{"formula": "Mg8LaAg4", "sg": "I4/mmm", "case": "Pb_{Ag}, 25% Pb", "xc": "DFT (r2SCAN)", "lattice constant a [Å]": 10.02, "lattice constant c [Å]": 5.735, "mean distance from the doped site to its 10 nearest neighbours [Å]": 3.033, "change in volume per atom [%]": 4.531}
{"formula": "anatase HfO2", "sg": "I41/amd", "case": "(110)-oriented surface, 8.4 Å film", "xc": "HSE06@PBE", "electron affinity [eV]": 2.08, "observed": "HfO2 (phase not stated): electron affinity 2.7 eV"}
{"formula": "Au2Ag", "sg": "I4/mmm", "xc": "DFT (r2SCAN)", "volume [Å³/atom]": 17.4}
{"formula": "Mg6Sn5Bi", "sg": "Immm", "case": "(001)-oriented surface, 21.7 Å film", "xc": "DFT (PBEsol)", "theoretical band gap [eV]": 0.00}
{"formula": "Fr5HF4", "sg": "I4/m", "case": "(110)-oriented surface, 13.7 Å film", "xc": "DFT (PBEsol)", "ionization energy [eV]": 3.13}
{"formula": "V4W5", "sg": "C2/m", "case": "(001)-oriented surface, 19.5 Å film", "xc": "HSE12s", "remark": "doubtful: it includes the strain energy of another functional's geometry", "surface energy [J/m2]": 3.90}
{"formula": "HfSeTe", "sg": "Pm", "case": "sheet, 1 layer", "xc": "DFT (LDA)", "density of states within about 0.2 eV of the Fermi level [states/eV per atom]": 0.138}
{"formula": "K3B6O10Br", "sg": "R3m", "case": "Rb substituting for K, 1 in 6", "xc": "hybrid DFT (HSE06)", "theoretical widest gap near the Fermi level [eV]": 6.620, "theoretical gap between filled and empty levels [eV]": 6.620}
{"formula": "Ba3Sr", "sg": "C2/m", "case": "(100)-oriented surface, 15.3 Å film", "xc": "DFT (PBEsol)", "surface energy [J/m2]": 0.36}
{"formula": "Sc4AsSe3", "sg": "I4/mmm", "xc": "PET-OMat-S (machine-learned potential)", "shear modulus (Hill average) [GPa]": 41.16, "Young's modulus (Hill average) [GPa]": 105.4, "elastic constant C11 [GPa]": 188.5, "elastic constant C12 [GPa]": 29.85, "elastic constant C13 [GPa]": 30.05, "elastic constant C33 [GPa]": 164.6}
{"formula": "Co2CuAl2", "sg": "I4/mmm", "case": "neutral Co_{Al}, 25-atom cell", "xc": "PBEsol+DMFT", "largest lasting moment of a d shell in the paramagnet [μB]": 0.951, "largest instantaneous moment of a d shell [μB]": 1.609}
{"formula": "Nb5V", "sg": "C2/m", "case": "(010)-oriented surface, 13.6 Å film", "xc": "HSE12s", "work function [eV]": 4.65}
{"formula": "YO2", "sg": "C2/m", "case": "(010) surface, 9.3 Å film", "xc": "HISS", "remark": "doubtful: it includes the strain energy of another functional's geometry", "surface energy [J/m2]": 1.51}
{"formula": "Ti2Cu3Al", "sg": "P63/mmc", "case": "neutral V_{Al}, 36-atom cell", "xc": "DFT (r2SCAN)", "mean outward shift of the defect site's first shell of neighbours [Å]": -0.079, "largest shift of a host atom [Å]": 0.080}
{"formula": "KRbCd2Ir2Cl12", "sg": "C2", "xc": "DFT (PBEsol)", "energy of formation [eV/atom]": -1.08}
{"formula": "Cr3S4-type Co3Se4", "xc": "HISS", "largest spin moment on one atom [μB]": 2.580}